Simulation summary

Compound, Space group, Case, Method, Remark, Result
AlCu3Y2Zn4, P-4m2, "Si_Al, 1 in 4", DFT-HSE06, -, N(E) within ~0.4 eV of EF 0.426 states/eV per atom
CrFe4Ir4, I4/mmm, -, DFT-PBEsol, doubtful: the cell and its end members may not have kept one structure, Fe5Ir4–Cr5Ir4 mixing energy (I4/mmm endmembers as reference) -33.31 meV per atom